DFT results

compound & system & functional & result \\
\hline
gaseous Mn(CO)4⁻ & triplet, anion of: tetracarbonylmanganese & ωB97X-D3(BJ) & shortest center-to-ligand Mn-C distance 1.782 Å; maximum centre-to-ligand Mn–C distance 1.832 Å; min ∠C-Mn-C 96 degrees; largest ∠C–Mn–C 155 degrees \\
gaseous MnCp(CO)2(SMe2) & - & PBE0-D3(BJ) & min. d(Mn-C) (central atom–ligand) 1.762 Å; max. Mn-C bond length (central atom to ligand) 2.147 Å; Mn-S bond distance, center to ligand 2.244 Å; IAO net atomic charge on the central manganese atom 0.50 e; net atomic charge of the central manganese atom by Bader partitioning 0.90 e \\